Within MACE-MPA-0 (machine-learned potential), the (10-10) facet of zinc oxide (ZnO) (11.4 Å film) is found to have a surface energy of 0.9 J/m2.

cubic ordered PbTe0.25Se0.75 (Pm-3m) was studied in PET-OMAD-S (machine-learned potential), where its volume equals 30 Å³/atom.

triclinic Al3Ga2InAs3P3 (P1) was studied in DFT-PBEsol, where its volume equals 22 Å³/atom.

rhombohedral Al2GaScLu4O12 (R3) was studied in rev-vdW-DF2, where its hole mass (harmonic mean over directions) equals 1.775 m_e.

Within BLYP, monoclinic Ru5NbTaTi3 (Pm) is found to have a formation energy of -0.6 eV/atom.

Within DFT (r2SCAN), MgAgAs-type SnAuSc is found to have a computed band gap of 0.2 eV.

A neutral indium antisite on the silver site (In(Ag)) (site 2 of 4) in tetragonal In2Ag9Au (P4/mmm) (24-atom cell, from the pure elements) was studied in r2SCAN+D3(BJ) (remark: doubtful: it includes the strain energy of another functional's geometry), where its formation energy equals 0.1 eV.

orthorhombic WVN2 (Pmm2) was studied in SCAN, where its density of states within about 0.4 eV of the Fermi level equals 0.440 states/eV per atom.

A neutral vacancy (V(Li)) in body-centered cubic lithium (32-atom cell) was studied in DFT (r2SCAN), where its density of states within about 0.4 eV of the Fermi level equals 0.443 states/eV per atom.

β-platinum(II) iodide was studied in HSE06@PBE, where its computed smallest direct gap equals 1.829 eV.

hexagonal NbTa2N3 (P-62c) was studied in DFT (r2SCAN), where its density of states within about 0.4 eV of the Fermi level equals 0.104 states/eV per atom.

Within DFT (LDA), a neutral vacancy on the magnesium sublattice (V(Mg)) (site 2 of 2) in monoclinic ordered Mg0.5Zn0.5O (C2/m) (32-atom cell) is found to have a net spin moment of the cell of 1.999 μB and a largest spin moment on one atom of 0.344 μB.

Within DFT-PBEsol, the (100) surface of NbCrN (P4/nmm) (7.5 Å film) (remark: doubtful) is found to have a mean distance to the nearest neighbour of 1.997 Å, a distance between the film's outermost nuclei of 6.212 Å and a shortest distance between two atoms of 1.907 Å.

Within rev-vdW-DF2, a two-dimensional crystal of rhombohedral PbBrI (R3m) (1 layer) (remark: doubtful) is found to have an ionization potential of 7.0 eV.

The (010) facet of orthorhombic ordered Hf0.5Ti0.5Si2 (Amm2) (7.2 Å film) was studied in DFT-PBEsol, where its work function equals 4.5 eV.

Within DFT (LDA), a neutral vacancy on the nitrogen sublattice (V(N)) (site 5 of 8) in monoclinic GeSi2N4 (Pm) (28-atom cell) is found to have a computed widest gap near the Fermi level of 1.427 eV and a computed gap between filled and empty levels of 0.000 eV.